Calculated properties

Within HSE06 on r2SCAN geometries, an In atom (bonded to 5 O at 2.09 to 2.21 Å) in amorphous In-Zn-O with In:Zn = 1:5 (melt-quench model no. 4, without defects) (remark: such values missed their lab check, which had only other elements; a learned potential made the glass) is found to have a ¹¹⁵In quadrupole coupling C_Q (eQV_zz/h) of -162 MHz.
a C vacancy near the interface of SiO2 on the polar faces of 4H-SiC (model 3) (1.2 Å into the 4H-SiC from interface 1, the Si face, (0001), of 4H-SiC against SiO2, at a site bonded to 4 Si) was studied in HISS (remark: one site in one model; the same calculation in HSE06 missed its lab check), where its E(0/-1) − E_V in terms of the 4H-SiC valence band edge equals 3.22 eV.
Within rev-vdW-DF2, the band of the symmetric Si-C stretch of C bonded to four Si (mixed with the motion of the slab's own bonds; skeletal bend at C bonded to four Si; one mode per cell) at the reacting site after the step SiH2Cl2(g) → SiHCl2* + H* (at the two atoms of one dimer (bare Si and bare C)) on (2×1) reconstruction of clean Si(001) (cell area 2.4 nm²) (remark: not checked against measurements; the product may have lower forms) is found to have an IR intensity per cell from the dynamic dipole normal to the surface of 0.3 km/mol.
Ti on one Mo site paired with F displaced from the center of a second, vacant Mo site in molybdenum (No. 229) (supercell of 108 sites, pair distance 3.79 Å, ideal sites 4.46 Å apart, 2 shared host neighbours, F with 5 neighbouring Mo) was studied in DFT (r2SCAN), where its nearest F–Mo separation equals 2.20 angstrom and its displacement of F from the ideal lattice site equals 1.03 angstrom.
Within HSE06 ΔSCF, a Hf atom (bonded to 6 O at 1.94 to 2.68 Å; 3.2 Å from the defect's centre; 4.7 Å into the amorphous HfO2 from the interface) at an O vacancy (charge 0; 5.5 Å into the amorphous HfO2 from the interface) in a stack of HfO2 on In3GaZn2O8 (both amorphous) (remark: atoms' shifts narrowly missed their lab check; one small model of the interface; the frozen core made Hf's shifts 21% too large in test molecules) is found to have an E_B(Hf 4f, with defect) − E_B(Hf 4f, same atom without defect) of -0.31 eV.
Within G0W0@ωB97X-D3(BJ)//ωB97X-D3(BJ), gaseous WCl4 (name: tungsten tetrachloride) (remark: not checked against measurements) is found to have an ionization energy of occupied level 1, counted from the highest, degenerate levels grouped of 8.5 eV, an ionization energy of occupied level 2, counted from the highest, degenerate levels grouped of 12.0 eV, an ionization energy of occupied level 3, counted from the highest, degenerate levels grouped of 12.3 eV, an ionization energy of occupied level 4, counted from the highest, degenerate levels grouped of 12.9 eV, an ionization energy of occupied level 5, counted from the highest, degenerate levels grouped of 13.3 eV and an ionization energy of occupied level 6, counted from the highest, degenerate levels grouped of 14.0 eV.
An In atom (neighbours O at 2.16, 2.20, 2.22, 2.23 and 2.26 Å; H at 2.34 Å; nearest metal Zn at 3.14 Å; 1.89 Å from the defect) at an O vacancy holding one H (charge 0; as H on metal; the missing O was bonded to 1 In, 2 Ga and 1 Zn; nearest metals Ga at 1.8 Å, In at 1.9 Å, Zn at 2.6 Å, Ga at 2.6 Å and In at 3.6 Å) in amorphous In-Ga-Zn oxide (In:Ga:Zn = 1:2:1) was studied in DFT (r2SCAN) (remark: a learned potential made the glass; this form is never the stable one in HSE06), where its s-projected atomic spin population (PAW sphere) equals 0.036 electrons, its p-projected spin density integrated over the atomic PAW sphere equals 0.034 electrons and its d-projected spin population within the atomic PAW sphere equals 0.012 electrons.
gaseous IrI(CO)3 (name: tricarbonyliodoiridium) was studied in binary-encounter-Bethe (BEB) theory on G0W0 levels//ωB97X-D3(BJ) (remark: not checked against measurements), where its total ionisation cross section σ_ion for 70 eV electrons equals 20.5 Å², its total ionisation cross section σ_ion for 100 eV electrons equals 20.0 Å², its total ionisation cross section σ_ion for 200 eV electrons equals 16.1 Å², its total ionisation cross section σ_ion for 500 eV electrons equals 9.61 Å² and its total ionisation cross section σ_ion for 1000 eV electrons equals 5.87 Å².
H2_ad → 2 H_ad on Rh(100) was studied in harmonic transition-state theory on RPBE//rev-vdW-DF2 (remark: it probably has a faster way to split; no saddle was found on the path), where its log10 k_fwd (s⁻¹) at 200 °C equals 13.0, its log10 k_fwd (s⁻¹) at 300 °C equals 13.1, its log10 k_fwd (s⁻¹) at 400 °C equals 13.1, its common logarithm of the rate constant of the back reaction in s⁻¹ per site, at 300 °C and unit coverages equals 9.0 and its log₁₀ of the surface reaction probability per collision from the gas phase at 300 °C equals 0.0.
the gas-phase dissociative electron attachment e⁻ + MgCp(iPr) → MgCp + iPr⁻ was studied in PBE0-D3(BJ)//ωB97X-D3(BJ) (remark: not checked against measurements), where its thermochemical reaction threshold ΔE(0 K) equals 2.43 eV.
Within DFT (r2SCAN), an O atom (bonded to 1 In and 3 Ga; 3.85 Å from the defect) at interstitial H (charge -1; as a hydroxyl; nearest metals Zn at 2.3 Å, Ga at 2.5 Å, In at 2.7 Å, In at 3.0 Å and Ga at 3.1 Å) in amorphous InGaZnO_x (In/Ga/Zn molar ratio 2/3/1) (remark: not checked against measurements; a learned potential made the glass; it may ionize in a larger cell; metals trap two of the electrons, and in HSE06 such forms are almost never as stable as charge +1; includes a lasting rearrangement of the glass; without the cell's charged background, about 0.2 eV higher per unit of positive charge; with the core hole its sign may differ) is found to have an initial-state O 1s core-level binding energy shift relative to the O average in the defect-free film of 0.72 eV and an initial-state oxygen 1s core-electron binding energy minus that of the same atom without the defect of 0.28 eV.
Sb_N in tungsten mononitride (No. 221) (chemical potentials bounded by the elemental phases or spontaneous vacancy formation, competing compounds not considered) was studied in DFT (r2SCAN) (remark: not checked against measurements), where its dissolution energy of Sb from bulk Sb (W-rich) equals 6.53 eV and its dissolution energy of Sb from bulk Sb (N-rich) equals 7.49 eV.